Computed values

Crystal; System; Functional; Remark; Result
nitrogen incorporated in place of oxygen in the amorphous InGaZnO4 network; first shell of the O site before the defect is introduced: Zn at 1.97 Å, In at 2.06, 2.20 and 2.21 Å; HSE06 (relaxed in HSE06); "a learned potential made the glass; not checked against measurements, and a related check on crystals missed; the RPA puts such levels lower in energy; one site in one model"; (+1/-1) thermodynamic transition level below the conduction band edge 1.45 eV
V_O defect in amorphous Ga2O3; 180-atom supercell, sample 6; r2SCAN; "a learned potential made the glass; not checked against measurements; the RPA puts such levels lower in energy; corrected for the glass's own relaxation"; defect level +2/0 below E_C (positive = below the CBM), with each charge state at its minimum-energy site -0.02 eV
an O vacancy in amorphous Ga-Zn oxide (Ga:Zn = 5:1); 174-atom sample no. 4; r2SCAN; "a learned potential made the glass; not checked against measurements; the RPA puts such levels lower in energy"; defect level +2/0 below E_C (positive = below the CBM), with each charge state at its minimum-energy site 0.43 eV
O-O dimer formed by self-trapped holes (peroxide, defect charge +2) in an amorphous oxide with cation ratio In:Ga:Zn = 3:2:1; in the few-Å vicinity of a VBM O atom, initially threefold coordinated (Ga 1.80 Å, Zn 2.03 Å, In 2.11 Å); HSE06; "a learned potential made the glass; not checked against measurements, and a related check on crystals missed; one site in one model"; "(+2/0) thermodynamic transition level below the conduction band edge 1.68 eV; (+2/0) thermodynamic transition level above the valence band edge 0.50 eV"